Computed values

| Compound | Space group | System | Method | Remark | ΔE_f [eV] |
|---|---|---|---|---|---|
| Ta2W2S7Te | P1 | neutral S vacancy (site 6 of 7), 24-atom cell, from the pure elements | rVV10 | doubtful: it relaxed to a cell whose proportions differ from the given one's by over 8% | 2.95 |